Computed values

[SevenNet-0 (machine-learned potential)] H4Pb2CuO4Br2 (P4mm): arithmetic mean of the Voigt and Reuss shear moduli = 9.94 GPa, polycrystalline Young's modulus (Hill) = 26.58 GPa, elastic stiffness c11 = 56.00 GPa, elastic stiffness c12 = 20.45 GPa, elastic stiffness c13 = 14.80 GPa, elastic stiffness c33 = 38.57 GPa
[DFT (PBEsol)] PbCdSeTe (R3m), (11-20) surface, 6.4 Å film: mean nearest-neighbor separation = 2.734 Å, vertical distance between the film's topmost and bottommost nuclei = 5.195 Å, shortest interatomic distance d_min = 2.602 Å
[PBE+D3(BJ)] Hf3TaS3Se5 (Pm), 2D slab, 2 layers: mean nearest-neighbor separation = 2.562 Å, vertical distance between the top and bottom atoms = 9.335 Å, average interlayer spacing = 6.025 Å
[DFT (PBE)] TiSi2O6 (C222), neutral Ti vacancy, 36-atom cell, from the pure elements (remark: doubtful: it includes the strain energy of another functional's geometry): formation enthalpy = 16.5 eV
[r2SCAN meta-GGA] PtPdGeSi (Pmn2_1), (100) slab, 7.1 Å film: electron work function = 4.7 eV
[DFT (PBE)] CoAuSb4 (P2/m) (remark: doubtful: it includes the strain energy of another functional's geometry): formation energy = 0.0 eV/atom
[DFT-LDA] AlSi5Ge6 (Cm), far pair (remark: doubtful: the k-points may have missed a band edge, or a crossing of bands): calculated widest DOS gap near the Fermi level EF = 0.228 eV
[DFT (PBEsol)] ordered Hf0.5Zr0.5O2 (P2_1/c): mean atomic volume = 13 A^3/atom